Computed values

crystal  space group  method  mean distance from Ga to its 3 nearest neighbours [Å]
GaBN$_2$  Amm2, no. 38  r2SCAN+rVV10  1.820